Simulation summary

r2SCAN+rVV10 run on fcc Au (100) with a cubic ZrRu (100) overlayer finished: work per unit area to separate the interface into two free surfaces = 3.85 J/m^2, shortest film–substrate distance = 2.76 angstrom, contact potential across the interface = -0.964 eV
r2SCAN with HSE06 band edges run on Sr3Ti on amorphous ZrO2 (remark: a learned potential made the glass; doubtful) finished: φBp = 4.36 eV
r2SCAN+rVV10 with HSE06 band edges run on rhombohedral RbTbSe2 (11-20)/cubic BaSnO3 (100) heterojunction (remark: 4f levels left out) finished: valence band offset ΔEv (positive if lower in the substrate) = 1.93 eV, conduction band offset ΔEc (positive if lower in the substrate) = 1.88 eV
r2SCAN+rVV10 run on C2/m Ga2O3(100) on I-42d AgAlTe2(103) finished: work per unit area to separate the interface into two free surfaces = 0.607 J/m^2, shortest film–substrate distance = 1.78 angstrom, interface dipole = -0.862 eV